Formula	Space group	System	Theory	Remark	Result
ordered Mg0.5Cd0.25Zn0.25O	P4/mmm	under biaxial strain of +3% in the (001) plane	DFT-LDA	-	energy relative to the unstrained cell 14.81 meV/atom; mean in-plane stress, positive in tension 7.317 GPa
PbGeO3	Pm-3m	+1% uniaxial strain along [001]	vdW-DF-cx	-	energy relative to the unstrained cell 0.761 meV/atom; uniaxial stress, positive in tension 2.000 GPa
corundum-type Rh2O3	-	under biaxial strain of -1.5% in the (10-10) plane	MACE-MPA-0+D3(BJ) (machine-learned potential)	-	energy relative to the unstrained cell 4.534 meV/atom; mean in-plane stress, positive in tension -4.464 GPa
orthorhombic tridymite (SiO2)	C222_1	ε_[100] = +1.5%, uniaxial	DFT (PBE)	-	energy relative to the unstrained cell 0.384 meV/atom; uniaxial stress, positive in tension 0.821 GPa
LiCuIn2Se4	I-4	-3.6% biaxial strain in the (001) plane	PET-OMAD-S (machine-learned potential)	-	energy relative to the unstrained cell 9.894 meV/atom; mean in-plane stress, positive in tension -1.846 GPa
AuAg9In2	P4/mmm	+2.4% biaxial strain in the (100) plane	DFT (PBEsol)	doubtful	energy relative to the unstrained cell 6.455 meV/atom
ordered Hf0.5Ti0.5Cl4	P2	uniaxially strained by +3% along [001], zero transverse strain	PBE+D3(BJ)	-	energy relative to the unstrained cell 1.165 meV/atom; uniaxial stress, positive in tension 0.433 GPa
Li2AgHF2	P-3m1	under biaxial strain of -0.75% in the (0001) plane	DFT (PBEsol)	-	energy relative to the unstrained cell 0.429 meV/atom; mean in-plane stress, positive in tension -0.937 GPa